{"formula": "the aqueous conversion of [MoO2(C2HO4)2(H2O)2] (distorted octahedral, singlet, ligand bound by 2 carboxyl O, protonated at carboxyl O ×2) to [MoO2(C2HO4)2(H2O)] (octahedral, singlet, ligand bound by 3 carboxyl O, protonated at carboxyl O ×2)", "case": "balanced by liquid water; ligand, in any protonation state: oxalate", "xc": "r2SCAN-D4/SMD//B3LYP-D4 with no outer waters", "remark": "not checked against measurements", "standard Gibbs energy change at 25 °C [kJ/mol]": -16.9}